Calculated properties

At the HSE06 hybrid DFT level, a neutral Sn vacancy in SnMoTe4 (P-6m2) (24-atom cell, from the pure elements) (remark: doubtful: it includes the strain energy of another functional's geometry) shows a formation energy of -0.05 eV.
At the PET-OMat-S (machine-learned potential) level, a neutral Se-on-Pt antisite defect (Se_{Pt}) (site 2 of 5) in trigonal PtSeTe (P3m1) (45-atom cell, from the pure elements) (remark: doubtful: it includes the strain energy of another functional's geometry) shows a formation energy of 1.90 eV.